DFT results

formula; space group; system; functional; remark; result
magnesium cadmium zinc oxide Mg4CdZnO6; C2/m, monoclinic; neutral Zn-on-Mg antisite defect (Zn_Mg) (site 1 of 2), pure-element reservoirs, 24-atom supercell; r²SCAN+D3(BJ); -; formation energy E_f 2.93 eV
intermetallic CaSc2Zn9; C2/m, monoclinic; (100) face, film 12.8 angstroms in thickness; SG4; -; density of states N(E) averaged over approximately E_F ± 0.2 eV 0.624 states/eV per atom
SrSnGeO5; C2/c, monoclinic; Sb substituting for Sn (Sb_Sn), substitution level 1/4; LDA; -; "calculated maximum bandgap in the neighbourhood of the Fermi energy 2.049 eV; calculated HOMO-LUMO energy gap ΔE_HL 0.000 eV"
Ge2Sb4SeTe7; Pm, monoclinic; neutral Se-on-Sb antisite defect (Se_Sb) (site 1 of 4), cell size N_atoms = 28; r²SCAN+rVV10; -; "mean radial displacement of the defect's first coordination shell (positive outward) 0.085 Å; largest displacement of a host atom 0.667 Å"
intermetallic AgZn5Ga4; R-3m, rhombohedral; neutral interstitial N atom (N_i), cell size N_atoms = 40; PBEsol; -; density of states N(E) averaged over approximately E_F ± 0.4 eV 0.293 states/eV per atom
1T-PtSe2; P-3m1, trigonal; -; r²SCAN+rVV10; doubtful: the average over energy may be far from the value at the Fermi level itself, and can even change the other way; density of states N(E) averaged over approximately E_F ± 0.4 eV 0.196 states/eV per atom
In2CrMnO6; P1; -; HSE06; -; "length of lattice vector a 5.156 Å; cell length b 5.282 Å; length of lattice vector c 5.420 Å"
intermetallic HfTa5W6; C2/m, monoclinic; -; r²SCAN+SOC; -; density of states N(E) averaged over approximately E_F ± 0.4 eV 0.876 states/eV per atom
Zn4Sn3SiP8; C2; -; r2SCAN; -; "length of lattice vector a 7.889 Å; cell length b 11.12 Å; length of lattice vector c 7.892 Å; density ρ 4.289 g cm⁻³; average nearest-neighbor distance ⟨d_NN⟩ 2.358 Å; β (conventional cell) 90.01 deg"
titanium cobalt selenide TiCo2Se3; P21/m, monoclinic; neutral interstitial Li atom (Li_i), cell size N_atoms = 24; r2SCAN; -; "density of states N(E) averaged over approximately E_F ± 0.4 eV 0.363 states/eV per atom; electron spin polarization in an energy window around E_F -68.97 %; total magnetization of the cell 14.24 Bohr magnetons; maximum site-projected spin moment 1.873 Bohr magnetons"
intermetallic Ca5Zn4Ga; P4/mmm, tetragonal; -; r2SCAN; -; calculated energy band gap 0.00 eV
intermetallic Ag2Cu2Al; P3m1, trigonal; -; PBEsol+D3(BJ); doubtful: it includes the strain energy of another functional's geometry; enthalpy of formation 0.06 eV atom⁻¹
intermetallic Pt4CuAl3; Fmmm, orthorhombic; (100) face, film 5.9 angstroms in thickness; r2SCAN; doubtful; density of states N(E) averaged over approximately E_F ± 0.2 eV 0.430 states/eV per atom
intermetallic PtIn2; Fm-3m, cubic; W substituting for Pt (W_Pt), substitution level 1/8; r2SCAN; -; substitution energy 4.65 eV
silver indium titanium selenide Ag3InTiSe4; P-43m, cubic; neutral Ag vacancy (V_Ag), cell size N_atoms = 36; HSE06; -; "calculated maximum bandgap in the neighbourhood of the Fermi energy 2.119 eV; calculated HOMO-LUMO energy gap ΔE_HL 0.000 eV"
gallium antimonide GaSb; R-3m, rhombohedral; neutral Ga vacancy (V_Ga), cell size N_atoms = 28; r2SCAN; -; "mean radial displacement of the defect's first coordination shell (positive outward) -0.060 Å; largest displacement of a host atom 0.597 Å"